Computed values

[rev-vdW-DF2] In₂SnBi₂ (C2/m, no. 12): formation energy = 0.05 eV/atom
[HSE12s] α-aluminum, shear strain of +2.25% between the [001] and [110] directions: calculated band gap = 0.00 eV [experiment: unstrained Al (Fm-3m): band gap 0 eV (a metal, no gap)]
[vdW-DF-cx] delafossite ScCuO₂ (R-3m, no. 166): formation energy = -2.60 eV/atom
[DFT-HSE06] zinc telluride (R3m, no. 160): calculated band gap = 2.25 eV [experiment: ZnTe (F-43m): band gap 2.26 eV (bulk)]